Simulation summary

interstitial H in amorphous In-Ga-Mg oxide (In:Ga:Mg = 1:1:1), mean over sites
functional: DFT-r2SCAN
remark: a learned potential made the glass; not checked against measurements
lowest single-hop barrier for proton transfer to another O, charge +1: 0.70 eV